First-principles data

According to r2SCAN+rVV10, Y6GeAs2Te3 (C2/m, No. 12) has an optical reflectivity R at 450 nm of 31 %, an optical reflectivity R at 550 nm of 31 %, an optical reflectivity R at 633 nm of 30 % and an optical reflectivity R at 650 nm of 30 %.
According to DFT (r2SCAN), MgIrZn2 (Fm-3m, No. 225) has an optical reflectivity R at 450 nm of 51 %, an optical reflectivity R at 550 nm of 57 %, an optical reflectivity R at 633 nm of 61 % and an optical reflectivity R at 650 nm of 61 %.
According to DFT (r2SCAN), Sr2Pd2In (Immm, No. 71) has an optical reflectivity R at 450 nm of 42 %, an optical reflectivity R at 550 nm of 53 %, an optical reflectivity R at 633 nm of 57 % and an optical reflectivity R at 650 nm of 58 %.
At the DFT (r2SCAN) level, Ca5Mg3 (I4/mcm, No. 140) shows an optical reflectivity R at 450 nm of 75 %, an optical reflectivity R at 550 nm of 83 %, an optical reflectivity R at 633 nm of 85 % and an optical reflectivity R at 650 nm of 85 %.